Crystal & Symmetry & Case & Method & Remark & Result \\
\hline
HfZrO4 & P21 & C on Hf's site, an ordered alloy & r2SCAN with HSE06 band edges & a further charge may be stable & lowest stable charge -4 e \\
LiGe & I41/amd & at the r2SCAN equilibrium geometry & DFT-HSE06 & - & mean Fermi velocity 9.66 ×10⁵ m/s \\
an isolated pair of neutral He and Fe atoms & - & lowest electronic state found, head-on collision, by centre-of-mass energy & scalar-relativistic PBE0 & not checked against measurements & distance of closest approach (at 1000 eV) 0.219 Å; distance of closest approach (at 3000 eV) 0.1178 Å \\
(110)-oriented germanium in which every top surface atom carries one H atom & - & etch step (*Ge)(*GeH)2GeH + HF(g) → (*GeH)2GeHF + *GeH (HF breaking the Ge-Ge back bond), 1.36 nm² supercell & HSE06-D3(BJ)//r2SCAN+rVV10 & its k-points omit Γ, so the gap may be too wide & calculated gap of the thin slab with its surface states (before the step) 2.47 eV; highest occupied level of the slab (before the step, relative to vacuum) -5.14 eV; lowest unoccupied level of the slab (before the step, relative to vacuum) -2.67 eV; calculated gap of the thin slab with its surface states (at the transition state) 2.00 eV; calculated gap of the thin slab with its surface states (with the products adsorbed) 2.48 eV \\
the reaction SiCl* → Cl* + Si* on Si-terminated tetragonal WSi2(112) & - & - & r2SCAN+rVV10//rev-vdW-DF2 & not checked against measurements & reaction energy (each species adsorbed separately) -0.56 eV \\
gaseous TaHF & - & name: fluorohydridotantalum & ωB97X-D3(BJ) & a ground state's spin is unsure & Ta-H distance 1.817 Å; Ta-F distance 1.871 Å; F-Ta-H angle 133 degrees \\
Sn–O bond cleavage by F⁻ in the tin silicate cluster model Sn(OH)3-OSi(OH)3 in aqueous solution & - & 3 additional explicit water molecules, 1 M etchant, pathway in which the metal first binds the incoming group & LC-ωPBE-D3(BJ)/SMD//B3LYP-D4 & this method missed its lab check; includes the metal's uptake of water; the metal may hold too few waters; forms with a further bridge, which can be much lower, were left out & Gibbs energy of the product complex relative to the separated reactants (25 °C) -39.3 kJ/mol \\
Mg2Ru5B4 & Pbam & after r2SCAN structural relaxation, unit cell with c < a < b & r2SCAN+SOC + Boltzmann transport with a constant relaxation time & the same calculation in r2SCAN missed its lab check on Hall coefficients for a constant mean free path; a component's sign depends on the scattering that is assumed; so anisotropic that a polycrystal's value can lie far from the mean & ordinary weak-field Hall coefficient at 295 K (negative if electron-like) (field along a) 4.10 ×10⁻¹⁰ m³/C; ordinary weak-field Hall coefficient at 295 K (negative if electron-like) (field along b) 5.00 ×10⁻¹⁰ m³/C; ordinary weak-field Hall coefficient at 295 K (negative if electron-like) (field along c) 0.101 ×10⁻¹⁰ m³/C; ordinary weak-field Hall coefficient at 295 K (negative if electron-like) (averaged over directions) 3.07 ×10⁻¹⁰ m³/C \\
monoclinic HfO2 & P21/c & Fe interstitial defect, charge state +3, 3 unpaired electrons, free-carrier scattering neglected, defect concentration 1 × 10²⁰ cm⁻³, directionally averaged & HSE06 (partly with r2SCAN force constants) + T-matrix and Boltzmann transport & the same calculation in r2SCAN missed its lab check on dopants that give free carriers; the defect's scattering is probably a little low; leaves out scattering by the defect's spin or reorientation; the host's anharmonic force constants fit less well than usual & reduction of the lattice thermal conductivity at 300 K 21 %; added thermal resistivity at 300 K 20 m K/kW \\
4-layer stack of H-MoTe2 in AbA CaC AbA BaB stacking & - & sites labeled bottom to top, uppercase for anions and lowercase for cations & optB86b-vdW & not checked against measurements & lattice constant (fixed at the lone layer's) 3.518 Å; interlayer binding energy (per interface) 25.29 meV/Å²; electrostatic potential step (vacuum above minus below) -0.3 mV; out-of-plane 2D polarization (positive upward) -0.003 pC/m \\
CH2OH_ads → CHOH_ads + H_ads on aluminum-terminated Al3Ta(110) & - & - & rev-vdW-DF2 & this method missed its lab check & activation barrier from the adsorbed reactant 1.55 eV \\
gaseous AlHBr & - & name: bromohydridoaluminium & B2GP-PLYP-D3(BJ)//ωB97X-D3(BJ) & not checked against measurements & vertical ionization energy 8.16 eV; vertical electron affinity 1.14 eV; adiabatic electron affinity 1.60 eV; anion vertical detachment energy 1.99 eV \\
B-doped wurtzite Ga0.75Sc0.25N with B on 8.33% of cation sites & - & no applied stress, one SQS realization with cell contents Ga32Sc12B4N48 & r2SCAN+rVV10 & not checked against measurements & lattice constant a 3.247 Å; lattice constant c 5.127 Å \\
low-density amorphous InGaZnO4 (4.75 g/cm³) & - & In atom (bonded to 5 O; 3.80 Å from the defect) at an O vacancy holding one H (charge +1; as H on metal; the missing O was bonded to 1 In, 2 Ga and 1 Zn; nearest metals Ga at 1.9 Å, Ga at 2.2 Å, In at 2.3 Å, Zn at 2.5 Å and Ga at 3.0 Å) & DFT-r2SCAN & such values missed their lab check, which had only other elements; a learned potential made the glass & quadrupole coupling C_Q of ¹¹⁵In -221 MHz; field-gradient asymmetry η 0.25 \\
CHCHO_ads on rhodium (211) & - & - & optB88-vdW//rev-vdW-DF2 & the same calculation in rev-vdW-DF2 missed its lab check & formation energy (against CH4(g), H2O(g) and H2(g)) 1.90 eV \\
one HF molecule on free-standing monolayer 1H-WSe2 with two Se vacancies, one in each face and as close as they can be & - & - & HSE06-D3(BJ) on r2SCAN+rVV10 geometries & r2SCAN+rVV10 missed its lab check on the few such cases measured; the molecule can also react with the sheet & adsorption energy (in its physisorption well, negative if bound) -0.310 eV \\
borosilicate glass with four B to 15 Si (modelled as Si30B8O72) & - & reaction B-O + HF → B-F + H-O of one molecule with one B-O bond, at one 1.38 Å bond picked for a low product, with the attacked B bonded to 3 O, and the leaving O to 2 B at an angle of 130° to the bond, in the product & r2SCAN+rVV10 & the glass is a bond-switching model & distance from the attacked B to the leaving O 2.60 Å; distance from the attacked B to the molecule's F 1.34 Å; distance from the molecule's F to the transferred H 3.20 Å; distance from the leaving O to the transferred H 0.97 Å \\
amorphous In-Ga-Zn-O (In:Ga:Zn = 2:1:3) & - & Zn atom (neighbours O at 1.91, 1.95 and 2.09 Å; H at 1.67 Å; nearest metal Zn at 2.91 Å; 1.67 Å from the defect) at interstitial H (charge -1; as H on metal; nearest metals Zn at 1.7 Å, In at 2.0 Å, Zn at 3.0 Å, In at 3.0 Å and Zn at 3.5 Å) & HSE06 ΔSCF on r2SCAN geometries & not checked against measurements; a learned potential made the glass; usually not the lowest form at this charge; without the cell's charged background, about 0.2 eV higher per unit of positive charge & core-level Zn 2p binding-energy shift (relative to its element's mean in the defect-free film) -0.39 eV \\
CH3NCCH2 adsorbate on RuAl(100), Al-terminated & - & - & rev-vdW-DF2 & - & shortest bond from adsorbate C to surface Al 2.05 Å; shortest bond from adsorbate N to surface Al 1.97 Å; longest C-H bond length within the adsorbate 1.11 Å; C-C bond length within the adsorbate 1.43 Å; longest C-N bond length within the adsorbate 1.46 Å \\
In(NMe2)3 adsorbed on bare β-Ga2O3(010) & - & intact molecule, surface coverage 0.73 nm^-2 & HSE06-D3//r2SCAN+rVV10 & not checked against measurements; counts from the monomer, though the vapour can be largely dimers; the surface is metastable, as it has a lower form & adsorption energy (negative if bound) -5.87 eV \\
Si-site P-doped Si3Ge (P-4m2, P/(P+Si) = 2.08%, N_P = 7.5×10²⁰ cm⁻³) & - & ordered alloy, periodic array of neutral dopants, site beside 4 Si, at the undoped r2SCAN lattice, site symmetry -42m, no spin-orbit coupling & DFT-r2SCAN & the same calculation in HSE06 missed its lab check; another form is close in energy, and other methods may prefer it & calculated change in the band gap on doping (between the host-like band edges) 0.029 eV \\
Mo & Im-3m & Ni migration by the vacancy mechanism, path: the lowest for long-range travel, on Mo's site, paired with a vacancy of Mo & DFT-PBEsol & this method missed its lab check & migration volume (positive if pressure raises the barrier) -0.6 Å³; slope of the migration barrier with tensile biaxial strain in the (110) plane (minimum over orientations) -37 meV/%; slope of the migration barrier with tensile biaxial strain in the (110) plane (maximum over orientations) 47 meV/%; slope of the migration barrier with tensile strain under uniaxial stress along [100] (minimum over orientations) -12 meV/%; slope of the migration barrier with tensile strain under uniaxial stress along [100] (maximum over orientations) 14 meV/% \\
bare NiAl (110) substrate & - & C atom (bonded to 3 H and C) of intact adsorbed EtOH, adsorption density 1.08 nm⁻² & r2SCAN on r2SCAN+rVV10 geometries & the hole is probably overscreened in this small cell & Bader charge of C (with the core hole, counting its charge) -1.14 e; adsorbate's gain of Bader electrons with the core hole (which overstates the charge transfer) 0.35 \\
HfCl4 on a-Si3N4 with 4.3 F and 4.3 NH per nm² & - & intact molecule, surface coverage 0.86 nm^-2 & HSE06-D3//r2SCAN+rVV10 & not checked against measurements; one small patch, and a learned potential made the glass; the surface is metastable, as it has a lower form & adsorption energy (negative if bound) -1.17 eV \\
amorphous In-Zn oxide (In:Zn = 1:2) & - & O atom (bonded to 2 In and 2 Zn; 2.41 Å from the defect) at interstitial H (charge -1; as H on metal; nearest metals Zn at 1.7 Å, Zn at 1.7 Å, Zn at 1.8 Å, Zn at 2.8 Å and In at 3.2 Å) & DFT-r2SCAN & such values missed their lab check; a learned potential made the glass; it may ionize in a larger cell; usually not the lowest form at this charge & quadrupole coupling C_Q of ¹⁷O 2.47 MHz; field-gradient asymmetry η 0.63 \\
zinc-blende Ge0.5Si0.5 & - & Pd on the Si site & DD-RSH-CAM & less sure for a partly filled d or f shell & transition level above valence band (0/-1) 0.76 eV; transition level below conduction band (0/-1) 0.25 eV \\
monoclinic ZrO2, space group P21/c & - & epitaxially strained to the (111) plane of the polar phase at -3% biaxial strain, in its own lowest-energy orientation & DFT (LDA) & not checked against measurements & energy relative to the polar Pca21 film 13.6 meV per formula unit \\
first transition state in the aqueous cleavage of the Si-H bond of Si(SiH3)3-H (a cluster model of silicon) by NH2O⁻ & - & 3 further explicit waters, etchant at 1 mol/L, associative path; at this point: Si-O forms & B3LYP-D4/C-PCM & - & Si-H distance (bond to the leaving group) 1.490 Å; magnitude of the imaginary frequency 74 cm-1; Si-O distance (forming bond) 2.357 Å; angle between the forming bond and the bond to the leaving group 78 degrees \\
alpha-Al2O3 & R-3c & native Al interstitial, charge 0, spin 1/2, about C3 symmetry, nucleus: O with 4 Al at 1.83 to 2.02 Å, 3.67 Å from the atom with the most spin, mean of 3 alike & PBEsol on HSE06 geometries & the state is in doubt & isotropic ¹⁷O hyperfine coupling a -6.35 MHz; axial ¹⁷O hyperfine coupling b (A∥ = a + 2b) -0.41 MHz; quadrupole coupling eQVzz/h of ¹⁷O 1.89 MHz; net spin on the atom (in its Voronoi cell) 0.003 electrons \\
AbC BcA stacking configuration of the parallel SnS2-on-HfS2 bilayer & - & anion positions in capital letters, lowest plane first, strained to remove the lattice mismatch & HSE06-D3(BJ) on r2SCAN+rVV10 geometries & not checked against measurements & electrostatic potential step (vacuum above minus below) -44.8 mV \\
amorphous In-Ga-Zn oxide (In:Ga:Zn = 1:3:6) & - & Ga atom (bonded to 4 O at 1.81 to 1.87 Å), defect-free, quenched sample 4 & r2SCAN with semicore states & such values missed their lab check; a learned potential made the glass & quadrupole coupling C_Q of ⁷¹Ga 7.0 MHz \\
H-covered Si(001)-(2×1) with rebonded SB step edges, apart from the reacting sites & - & reaction SiF4(g) → SiF3* + F* (dissociative adsorption) at two neighbouring rebonded atoms at a step's foot (bare Si and bare Si), surface cell area 4.73 nm² & rev-vdW-DF2//r2SCAN+rVV10 & not checked against measurements & adsorption energy before reaction (negative if bound) -0.09 eV; reaction energy (from the separated reactants to the product) -2.17 eV \\